Computed values

- amorphous Si3N4 with 4.3 NH2 and 4.3 NH per nm², MoCl5 adsorbed on a full inhibitor layer of methanesulfonic acid (bound by MeSO3H + NH2* → CH3SO3* + NH3; 3.4 per nm²), less one molecule per cell,, 1.16 nm² cell: HSE06-D3(BJ)//r2SCAN+rVV10 (remark: not checked against measurements; one patch of a glass that a learned potential made; the slab has a lower form) adsorption energy for molecular (undissociated) adsorption, negative if favorable -1.19 eV
- Ru(PF3) on Ru/Si-terminated RuSi(110) (CsCl prototype): RPBE//rev-vdW-DF2 (remark: the same calculation in rev-vdW-DF2 missed its lab check) ΔE_form (ref. Ru(s), HF(g), PH3(g), H2(g)) -0.54 eV
- gaseous c-C4F7, name: heptafluorocyclobutyl radical: ωB97M-V//ωB97X-D3(BJ) (remark: not checked against measurements) vertical ionization potential 10.64 eV, vertical electron affinity (VEA) 2.23 eV, anion VDE 3.85 eV
- CrOF⁺ formation from gas-phase CrO2F (e⁻ + CrO2F → CrOF⁺ + O + 2e⁻): r2SCAN-D4//ωB97X-D3(BJ) (remark: not checked against measurements) E_th (thermochemical, 0 K) 14.51 eV
- lithium- and silicon-codoped wurtzite GaN, with 12.5% and 25% of cation sites occupied, respectively, σ = 0, single SQS configuration, Ga30Si12Li6N48: GGA-PBEsol (remark: not checked against measurements) static dielectric tensor component ε_11 = ε_22 at constant strain (3 ∥ c) 10.12, ε_zz (static, z ∥ c) at constant strain 11.19
- gas-phase dissociation MoCp2Me2 → MoCpMe2 + Cp: ωB97M-V//ωB97X-D3(BJ) (remark: not checked against measurements; a ground state's spin is unsure) D_0 3.64 eV
- Al–N bond cleavage in Al(OH)2(H2O)-NHAl(OH)2(H2O) (AlN cluster model) by HF2⁻ and NH4⁺ in aqueous solution, 3 extra explicit H2O, [preassociated etchant] = 1 M, via initial coordination of the entering group to the metal: ωB97M-V/SMD//B3LYP-D4 (remark: this method missed its lab check; includes the metal's uptake of water; the metal may hold too few waters; forms with a further bridge, which can be much lower, were left out) reactant-complex free energy at 25 °C, referenced to the free reactants -3.6 kJ mol⁻¹, first transition-state free energy with respect to infinitely separated reactants (aluminum–fluorine bond formation and hydrogen transfer, 25 °C) 17.8 kJ mol⁻¹, ΔG of the first intermediate (bond unbroken, new non-aqua ligand on the metal) vs. separated reactants at 25 °C -37.5 kJ mol⁻¹, relative free energy of TS2 at 25 °C (Al-F bond formation, separated reactants taken as zero) -11.2 kJ mol⁻¹, ΔG(separated reactants → Int2) at 25 °C, with the bond still intact and a new ligand other than water on the metal -64.9 kJ mol⁻¹, free energy of the third transition state (Al-N bond breaking) with respect to the isolated reactants at 25 °C -23.2 kJ mol⁻¹
- first intermediate in the cleavage of the In–P bond of the InP cluster model In(OH)2(H2O)-PH2 by HCl in aqueous solution, 3 further explicit waters, etchant at 1 mol/L, its parts already together, a path on which the metal first binds the new group; at this point: with the bond whole and a new group other than water on the metal: B3LYP-D4/C-PCM length of the In–P bond to the leaving group 2.504 Å, In-Cl bond length (entering group) 2.446 Å, angle of the new bond relative to the bond to the leaving group 121 degrees
- SiBr4 adsorbed on bare α-Al2O3(0001), coverage 0.73 per nm², intact: ωB97M-V//r2SCAN+rVV10 (remark: not checked against measurements; at best metastable, as a reacted form is lower in r2SCAN+rVV10) binding energy to the surface (negative if bound) -0.86 eV
- a-SiO2 (4.1 OH/nm²), reaction O-H* + RuO4 → O-RuO3(OH)* at a full inhibitor layer of pivalic acid (bound by tBuCOOH + OH* → C5H9O2* + H2O; 2.8 per nm²), in-plane cell area 1.45 nm², pressure of the gas 10 Pa: transition-state theory on HSE06-D3(BJ)//r2SCAN+rVV10 (remark: not checked against measurements; one patch of a glass that a learned potential made; the slab has a lower form; with estimated vibrations) lg(k/s⁻¹) for the reaction starting from the adsorbed state, 250 °C -4.0
- gaseous FeCpH(CO), name: carbonyl(cyclopentadienyl)hydridoiron: PBE0-D3(BJ)//ωB97X-D3(BJ) (remark: the singlet is spin-contaminated, so the true gap may differ much) singlet–triplet electronic energy gap (E_S − E_T) 0.41 eV
- hexagonal MoP (molybdenum phosphide) (space group P-6m2), freestanding 1.75-nm-thick (0001)-oriented thin film, thickness 11 atomic layers, two Mo-terminated surfaces, plus an ordered top-side O adlayer, areal density 5.5 at./nm²: r²SCAN adsorbate height h_O measured from the film's topmost atom 1.08 Å, d_min(O_ads–Mo) 2.01 Å
- AbA/CaC/AcA/CaC/AbA-stacked 5-layer WS2, stacking order: bottom → top, anions: uppercase: r2SCAN+rVV10 (remark: not checked against measurements) interlayer binding energy per unit area per interface 22.52 meV/Å^2, change in electrostatic potential from the bottom vacuum to the top vacuum 0.0 mV, out-of-plane dipole moment per unit area P_2D (positive upward) 0.000 pC/m
- cubic Cu (copper) (space group Fm-3m), freestanding 0.88-nm-thick (110)-oriented thin film, 7 monolayers, 300 K, transport along [1-10]: RPBE on rescaled r2SCAN geometries (remark: not checked against measurements) ballistic conductance normalised to width 13.5 G₀/nm, Sharvin conductance per unit cross section G_Sh/A 1.15 ×10¹⁵ S/m², Sharvin conductance per unit area relative to the bulk value 1.03, (σ/τ)/(σ/τ)_bulk at equal constant τ 1.00
- otherwise H-passivated Si(110) surface, reaction Ge2H6(g) → Ge2H5* + H* (dissociative adsorption) at two bonded surface atoms (bare Si and bare Si), lateral cell area of 1.25 nm²: transition-state theory on rev-vdW-DF2//r2SCAN+rVV10 (remark: r2SCAN+rVV10 missed its lab check on barriers) log₁₀ of the first-order rate constant for reaction from the adsorbed state, in s⁻¹, at 800 °C 11.6, log₁₀ of the first-order rate constant for reaction from the adsorbed state, in s⁻¹, at 1000 °C 11.8
- N-for-O substitution in amorphous In-Ga oxide with 2 In to every 1 Ga, on a host O site, original nearest neighbours Ga (1.85 Å), Ga (1.87 Å) and In (2.30 Å): HSE (remark: a learned potential made the glass; not checked against measurements, and a related check on crystals missed; a single hole may be bound too weakly; one site in one model; may include the glass's own relaxation) effective correlation energy U 0.40 eV